Simulation summary

formula  symmetry  case  functional  remark  distance from Na to its nearest atom (in the bulk, charge +1) [Å]  Löwdin charge of Na (in the bulk, charge +1) [e]
carbon  Fd-3m, cubic  Na on an interstitial site at the 90° Lomer dislocation, Burgers vector 1/2⟨110⟩, line along ⟨110⟩, glide plane (001), core structure: 5/7 ring, one defect per 10.1 Å of line  DFT-r2SCAN  the crystal between the cell's cores is strongly sheared  1.73  0.86